Simulation summary

r²SCAN+rVV10 predicts that In+Ta co-substituted ZrO2 with the tetragonal P42/nmc structure (cation-site fractions: 6.25% In, 6.25% Ta) (σ = 0, single SQS configuration, Zr28In2Ta2O64) has a CN_eff(O) of 3.2 and an average first-shell bond length of O of 2.137 Å.
r²SCAN+rVV10 on rev-vdW-DF2 geometries gives an ordered monolayer of the thiol C12H26S (R-SH → RS* + H*, R = dodecyl, H* on a surface anion) on bare rutile SnO2(110) (remark: not checked against measurements; sensitive to the slab's thickness; a small difference, which magnifies errors) a reaction energy ΔE_r per molecule inserted into the monolayer (from 2.33 to 3.11 molecules/nm², negative if downhill) of -2.4 eV.
PBEsol (partly with r²SCAN force constants) + T-matrix predicts that H at a substitutional site (H(Ge)) in diamond-cubic germanium (space group #227) (q = -3, H displaced from the lattice site on relaxation, similar to a vacancy–interstitial complex) (remark: not checked against measurements; rough, as its electronic state depends on the k-points; the host's gap nearly or wholly closes in this functional; rough, as an atom is too loosely held to be harmonic; sensitive to a small gap between the defect's levels) has a resonance frequency for phonon scattering of 1.1 THz.
transition-state theory on rev-vdW-DF2//r²SCAN+rVV10 gives the reaction Hf(OiPr)4 → C12H27HfO4* + H* (by C-H scission; Hf(OiPr)4 = tetraisopropoxohafnium) on clean (110) facet of W (1.48 nm² surface unit cell, gas-phase pressure of 10 Pa) (remark: this method missed its lab check on sticking probabilities; with estimated vibrations) an Arrhenius activation energy of the reaction from the adsorbed state at 250 °C of 0.50 eV, a log10 of the surface reaction rate constant relative to the adsorbed state, k in s⁻¹, T = 250 °C of 7.9, a log k_b (base 10, backward reaction, s⁻¹) at 250 °C of 2.3 and a log10 of the reactive sticking coefficient at 250 °C of 0.0.
transition-state theory on r²SCAN+rVV10 gives the reaction O-H* + Hf(NMe2)4 → O-Hf(NMe2)3* + HNMe2 (Hf(NMe2)4 = tetrakis(dimethylamido)hafnium) at a full inhibitor layer of bis(dimethylamino)dimethylsilane (bound by SiMe2(NMe2)2 + H* → SiC4H12N* + C2H7N; 2.0 per nm²) on a-TiO2 with a surface OH coverage of 4.1 per nm² (1.46 nm² surface unit cell, gas-phase pressure of 10 Pa) (remark: not checked against measurements; from a constrained structure, not a true saddle; one patch of a glass that a learned potential made; the true top may be higher; with estimated vibrations) a log10 of the net rate per site in s⁻¹ at 150 °C, for this reaction in the absence of competing ones of -4.9, a log10 of the net rate per site in s⁻¹ at 250 °C, for this reaction in the absence of competing ones of -5.1 and a log10 of the net rate per site in s⁻¹ at 350 °C, for this reaction in the absence of competing ones of -5.2.
HSE06-D3(BJ)//r²SCAN+rVV10 predicts that the reaction O-H* + Hf(NMe2)4 → O-Hf(NMe2)3* + HNMe2 (Hf(NMe2)4 = tetrakis(dimethylamido)hafnium) at a full inhibitor layer of CF3COOH (bound by CF3COOH + OH* → C2O2F3* + H2O; 3.4 per nm²), less one molecule per cell, on a-SiO2 with a surface OH coverage of 4.1 per nm² (cell footprint 1.45 nm²) (remark: not checked against measurements; one patch of a glass that a learned potential made; the slab has a lower form) has a reaction energy to the adsorbed products, relative to the separated reactants of -1.42 eV and a reaction energy from the separated reactants to the separated products of -1.14 eV.
ωB97M-V//ωB97X-D3(BJ) gives the process e⁻ + NbF5(AsH3) → NbF4(AsH3)⁻ + F (DEA, gas phase, product anion as loosely associated fragments) (remark: not checked against measurements; a ground state's spin is unsure) a minimum energy thermochemically required for the reaction at 0 K of 3.76 eV.
HSE06-D3(BJ)//r²SCAN+rVV10 predicts that the reaction N-H* + Si(nPr)Cl3 → N-Si(nPr)Cl2* + HCl (Si(nPr)Cl3 = trichloro(propyl)silane) on non-crystalline Si3N4 with 4.3 surface NH2 and 4.3 surface NH per square nanometer (cell footprint 1.16 nm²) (remark: r2SCAN+rVV10 missed its lab check on barriers; its edge-sharing tetrahedra may be unusually reactive; one patch of a glass that a learned potential made; the slab has a lower form) has an activation energy E_a referenced to the adsorbed state of 0.49 eV and an apparent activation energy relative to the separated reactants of -0.35 eV.
r²SCAN with semicore states gives an O atom (bonded to 1 In, 2 Ga and 1 Zn at 1.83 to 2.39 Å) in amorphous 4:1:1 indium-gallium-zinc oxide (undefected host, quenched structure no. 1) (remark: such values missed their lab check; a learned potential made the glass) a ¹⁷O C_Q of -3.74 MHz.
RPBE ΔSCF on r²SCAN+rVV10 geometries gives a surface Mo atom (bonded to 10 Mo, and to Sn of the adsorbate; level with the adsorbate-free surface's top heavy atom) beside reacted Sn(NMe2)4 (split into C4H12N2Sn (on Mo) and 2 × C2H6N (on Mo)) on bare Mo(110) (coverage 0.89 per nm²) (remark: its lab check passed, but had no case like this; other products may be lower) a BE(Mo 3d5/2) relative to the Fermi edge with single-line experimental calibration of 227.60 eV and a Mo 3d5/2 binding energy shift relative to the substrate peak of -0.29 eV.
LAK on r²SCAN geometries gives an O atom (neighbours Zn at 1.96 Å (which has 4 O), In at 2.17 Å (4 O), In at 2.18 Å (6 O), In at 2.22 Å (5 O); 2.86 Å from the defect) at an O vacancy holding one H (charge +1; as H on metal; the missing O was bonded to 2 In and 2 Zn; nearest metals Zn at 1.9 Å, In at 2.1 Å, In at 2.5 Å, Zn at 3.0 Å and Ga at 3.4 Å) in amorphous In-Ga-Zn oxide (In:Ga:Zn = 1:1:2) (remark: such values missed their lab check; a learned potential made the glass) a ¹⁷O C_Q of 1.67 MHz and a η_Q of 0.61.
optB88-vdW//r²SCAN+rVV10 predicts that HfCl4 adsorbed on Si0.5Ge0.5(100)-(2×1), with one H on each dimer atom (1.22 nm² cell) (remark: not checked against measurements; one random arrangement of the alloy) has a molecular E_ads, negative for exothermic adsorption of -0.60 eV.
ωB97M-V//r²SCAN+rVV10 gives the reaction O-H* + (O)2MoF4* → (O)3MoF3* + HF (later ligand exchange; following O-H* + MoF6 → O-MoF5* + HF and then O-H* + O-MoF5* → (O)2MoF4* + HF; the grafted Mo is bonded to two O and one OH of the surface) on hydroxylated alpha-Al2O3 (0001) surface with 15.3 bridging OH groups per square nanometre (cell cross-section 1.37 nm² parallel to the surface) (remark: r2SCAN+rVV10 missed its lab check on barriers) an activation energy of 0.91 eV, an E_b,rev referenced to the adsorbed products of 0.55 eV and an overall activation energy, largest rise from any state to a later one, with desorption included of 0.94 eV.
ωB97M-V//r²SCAN+rVV10 gives H2O adsorbed on a full inhibitor layer of 3-hexyne (bound by hexyne + H* → C6H11*; 2.5 per nm²) on a-HfO2 with a surface OH coverage of 6.7 per nm² (cell footprint 1.19 nm²) (remark: r2SCAN+rVV10 missed its lab check on layers' densities and losses; one patch of a glass that a learned potential made) a molecular E_ads, negative for exothermic adsorption of -1.02 eV.
r2SCAN gives an O vacancy near the interface of monoclinic HfO2(001) on amorphous SiO2 (1.9 Å into the amorphous SiO2 from interface 2, at a site bonded to 2 Si) (remark: one site in one model; a nearby site is lower; a lower state of another sort isn't counted; the same calculation in HSE06 missed its lab check) an effective Hubbard correlation energy U of the defect at charge +1 of -2.57 eV.
HSE06 gives BaCuP (space group P63/mmc) (r2SCAN structure) (remark: its Fermi surface is small, so slight doping could change this greatly) an areal ballistic conductance for transport normal to the (0001) plane of 0.00454 ×10¹⁵ S/m², an areal ballistic conductance for transport normal to the (10-10) plane of 0.00688 ×10¹⁵ S/m², an areal ballistic conductance for transport normal to the (11-20) plane of 0.00687 ×10¹⁵ S/m² and an areal ballistic conductance for transport normal to the (10-11) plane of 0.00665 ×10¹⁵ S/m².
LAK on r²SCAN geometries gives an In atom (bonded to 5 O; 3.94 Å from the defect) at interstitial H (charge -1; as H on metal; nearest metals Zn at 1.7 Å, In at 2.0 Å, In at 2.8 Å, In at 3.0 Å and Zn at 3.1 Å) in amorphous 5:1:6 indium-gallium-zinc oxide (remark: such values missed their lab check, which had only other elements; a learned potential made the glass; usually not the lowest form at this charge) a quadrupole coupling constant C_Q of ¹¹⁵In of -149 MHz.
r2SCAN gives an O atom (bonded to 4 In; 2.91 Å from the defect) at an O vacancy holding one H (charge -1; as H on metal; the missing O was bonded to 3 In and 1 Zn; nearest metals Zn at 1.8 Å, In at 2.2 Å, In at 2.7 Å, In at 2.8 Å and In at 3.4 Å) in amorphous In-Ga-Zn oxide (In:Ga:Zn = 2:1:1) (remark: such values missed their lab check; a learned potential made the glass; it may ionize in a larger cell; metals trap two of the electrons, and in HSE06 such forms are almost never as stable as charge +1) a ¹⁷O C_Q of 2.48 MHz and a η_Q of 0.59.
ωB97M-V/SMD//B3LYP-D4 with 12 explicit outer waters gives the aqueous equilibrium [Sr(NH3)(H2O)8]²⁺ ⇌ [Sr(NH3)(OH)(H2O)5]⁺ + 2 H2O + H⁺ (remark: this method missed its lab check; the method's mean absolute error on like measurements is 1.6 log units) an ionisation constant pKa at 25 °C of 13.1 and a standard-state reaction Gibbs free energy (25 °C) of 75.0 kJ mol⁻¹.
r²SCAN+rVV10 gives a substrate-free ZrO2 film 5 cation layers thick, cut parallel to the (101) plane of the tetragonal P42/nmc crystal (Miller indices referred to a 3.6 × 3.6 × 5.2 Å cell, 3 HCl adsorbed per 45 Å² surface cell on each side) (remark: not checked against measurements) a mean QTAIM charge of the cations in cation plane 1 from the surface (top and bottom averaged) of 2.64 e, a mean QTAIM charge of the cations in cation plane 2 from the surface (top and bottom averaged) of 2.68 e and a mean QTAIM charge of the cations in cation plane 3 from the surface (top and bottom averaged) of 2.68 e.
PBE0-D3(BJ)//ωB97X-D3(BJ) predicts that the gas-phase oxidative addition RhH(CO)3 + H2 → RhH3(CO)3 (remark: the same calculation in ωB97M-V missed its lab check on activation energies; a lower saddle may exist) has a TS enthalpy at 298 K relative to separated reactants (singlet pathway, step 2 of 2) of 3.0 kJ mol⁻¹.
HSE06 on r²SCAN+rVV10 geometries predicts that the 180° polarization domain wall with (100) as its wall plane in ferroelectric tetragonal PbTi0.500Zr0.500O3 (one randomly generated configuration with 180 sites) (remark: not checked against measurements; the walls aren't all flat) has a domain wall formation energy (DWE) of 133 mJ/m².
transition-state theory on rev-vdW-DF2//r²SCAN+rVV10 predicts that the reaction OH* + AcOH → OAc* + H2O (AcOH = acetic acid) on a-Ta2O5 with a surface OH coverage of 4.7 per nm² (1.27 nm² surface unit cell, gas-phase pressure of 10 Pa) (remark: this method missed its lab check on sticking probabilities; an approximate top, which may be no true saddle; an upper limit; one patch of a glass that a learned potential made; the slab has a lower form; with estimated vibrations) has a log10 of the net rate per site in s⁻¹ at 150 °C, for this reaction in the absence of competing ones of 3.8, a log10 of the net rate per site in s⁻¹ at 250 °C, for this reaction in the absence of competing ones of 4.5, a log10 of the net rate per site in s⁻¹ at 350 °C, for this reaction in the absence of competing ones of 4.4 and a log10 of the net rate per site in s⁻¹ at 450 °C, for this reaction in the absence of competing ones of 4.3.
r²SCAN+rVV10 gives the reaction [C5H6O2]H* + Ti(NMe2)4 → [C5H6O2]Ti(NMe2)3* + HNMe2 (Ti(NMe2)4 = tetrakis(dimethylamido)titanium) at a full inhibitor layer of acetylacetone (enol) (bound by Hacac → C5H7O2* + ½ H2; 2.5 per nm²) on clean (0001) facet of Ru (cell footprint 1.57 nm²) (remark: not checked against measurements) an apparent activation energy relative to the separated reactants of -0.34 eV, an activation energy E_a referenced to the adsorbed state of 0.58 eV, a reaction energy to the adsorbed products, relative to the separated reactants of -0.83 eV and a reaction energy from the separated reactants to the separated products of -0.48 eV.
HISS predicts that N in an interstitial position (N(i)) in 4H-silicon carbide (spin-polarized, total moment 1 μB at charge state +2 and 0 μB at charge state +1) (remark: such barriers missed their lab check, and real ones can be far lower) has a classical activation energy for hole capture at charge +1, from the CC diagram of 0.05 eV and a Marcus barrier for hole capture in charge state +1 of 0.05 eV.
rev-vdW-DF2 on r²SCAN+rVV10 geometries predicts that one Ga atom on free-standing monolayer h-BN with a divacancy (remark: the same calculation in r2SCAN+rVV10 missed its lab check) has a binding strength at the deepest site, measured from the isolated atom (positive if bound) of 6.02 eV and an energy change from an adatom on the pristine sheet to the most stable site of -5.71 eV.
transition-state theory on r²SCAN+rVV10 predicts that the reaction [C5H7O2]* + Ru(dmbd)(CO)3 → [C5H7O2]Ru(dmbd)(CO)2* + CO (Ru(dmbd)(CO)3 = tricarbonyl(2,3-dimethylbutadiene)ruthenium) at a full inhibitor layer of acetylacetone (enol) (bound by Hacac → C5H7O2* + ½ H2; 3.4 per nm²), less one molecule per cell, on bare TiN(100) slab (1.78 nm² surface unit cell, gas-phase pressure of 10 Pa) (remark: not checked against measurements; from a constrained structure, not a true saddle; its electronic state is in doubt; with estimated vibrations) has a log10 A (s⁻¹), reaction from the adsorbed state, 250 °C of 11.1 and a log10 of the surface reaction rate constant relative to the adsorbed state, k in s⁻¹, T = 250 °C of -13.8.
HSE06 on r²SCAN geometries predicts that an O atom (bonded to 3 In; 3.24 Å from the defect) at an O vacancy (charge +2; the missing O was bonded to 3 In and 1 Zn; nearest metals In at 2.3 Å, In at 2.7 Å, Zn at 2.7 Å, In at 2.8 Å and In at 3.4 Å) in amorphous 5:1:3 indium-gallium-zinc oxide (remark: such values missed their lab check; a learned potential made the glass; includes a lasting rearrangement of the glass) has a ¹⁷O C_Q of 4.83 MHz.
r²SCAN+rVV10 gives a 5-layer stack of WSe2 in AbA CaC AbA BcB CaC stacking (atomic planes listed from the bottom, A/B/C for anions and a/b/c for cations) an in-plane lattice constant held at the single-layer value of 3.303 Å, an out-of-plane potential difference (top minus bottom, in vacuum) of -98.3 mV and an out-of-plane 2D polarization (positive upward) of -0.870 pC/m.
DLPNO-CCSD(T)/CBS//B3LYP-D4 plus ωB97M-V/SMD solvation gives the aqueous cleavage of the Si-C bond of Si(OH)3-CH2Cl (a cluster model of a low-k film, as made or after a plasma) by HF2⁻ (with 3 extra explicit water molecules and 1 M etchant, via an associative route) (remark: this method missed its lab check) a complexation free energy at 25 °C (reactant complex minus separated reactants) of 10.1 kJ mol⁻¹, a relative Gibbs energy of TS1 (Si-F bond forming and H transfer, 25 °C, separated reactants taken as zero) of 51.6 kJ mol⁻¹, a G_rel of the intermediate (adduct, 25 °C, separated reactants as reference) of 32.1 kJ mol⁻¹, a ΔG‡ of TS2 for Si–C cleavage with 3 H transfers at 25 °C, measured from the separated reactants of 130.4 kJ mol⁻¹ and a Gibbs energy ΔG of the post-reactive complex relative to the reactants at infinite separation (25 °C) of -95.3 kJ mol⁻¹.
harmonic transition-state theory on r²SCAN+rVV10//rev-vdW-DF2 gives the surface reaction CCCC_ads → CCC_ads + C_ads at the Ni/Si-terminated (111) surface of NiSi (remark: the same calculation in rev-vdW-DF2 missed its lab check on barriers; the surface itself rearranges; the saddle has no imaginary mode on a rigid slab; the barrier may be too low, as DFT didn't follow the whole path; the barrier may be far too high, as the path may not begin at the reactant's lowest pose) a log10 of the backward rate constant in site⁻¹ s⁻¹ at 300 °C and unit coverages of -3.9.
HSE06 gives Cl on O's site in amorphous InGaZnO4 (cooled at 270 K/ps) (at an O site originally bonded to Ga at 1.82 Å, Ga at 1.84 Å, In at 2.31 Å, Fermi level at the conduction band minimum, against ½Cl2 and ½O2) (remark: a learned potential made the glass; not checked against measurements; one site in one model; may include the glass's own relaxation) a formation energy in charge state +1 of 2.58 eV.